First-principles data

Formula & System & Functional & Remark & Result \\
\hline
H_i near the SiO₂/Si-strained Si₀.₇₅Ge₀.₂₅(110) interface & on the a-SiO₂ side, 1.3 Å from interface 1, bonds: 1 O at charge +1, 1 Si at charge -1 & HISS & one site in one model; its rebonding leaves an atom further out short of a bond; the same calculation in HSE06 missed its lab check & defect transition level (+1/-1) above EV of Si₀.₇₅Ge₀.₂₅ 0.69 eV \\
Ge vacancy near the interface of pseudomorphic Si on Si0.75Ge0.25(001) & at a depth of 7.5 Å in the Si₀.₇₅Ge₀.₂₅ from interface 1, with 2 Ge + 2 Si as nearest neighbors & TASK & one site in one model; one charge is only metastable; includes a wider rearrangement of the stack; the same calculation in HSE06 missed its lab check & defect transition level (+2/+1) above EV of Si₀.₇₅Ge₀.₂₅ -0.24 eV; defect transition level (+1/0) above EV of Si₀.₇₅Ge₀.₂₅ -0.06 eV \\
interstitial germanium near the interface of a HfO₂/SiO₂ stack on Si₀.₇₅Ge₀.₂₅(001) strained to the Si lattice & 0.3 Å into the Si0.75Ge0.25 from interface 4, the lower (001) face of Si0.75Ge0.25 against SiO2, bonded to 3 Ge + 2 Si at charge +2, bonded to 1 Ge + 1 H + 1 Si at charge -1 & HSE06 & one site in one model; one charge is only metastable; this method missed its lab check & defect transition level (+2/+1) above EV of Si₀.₇₅Ge₀.₂₅ -0.04 eV; EC − Et (+2/+1, Si₀.₇₅Ge₀.₂₅) 0.95 eV; Et − Ev (+2/+1), a-HfO₂ 3.47 eV; (+2/+1) charge transition level below the CBM of amorphous HfO₂ 2.09 eV; Et − Ev (+2/+1), a-SiO₂ 4.04 eV; (+2/+1) charge transition level below the CBM of amorphous SiO₂ 3.44 eV \\